Computed values

Crystal	Space group	System	Functional	Average volume per atom [A^3/atom]
Ca2MgPt4Ge3	No. 115	-3% (110) biaxial strain	PET-OMat-S (machine-learned potential)	19.2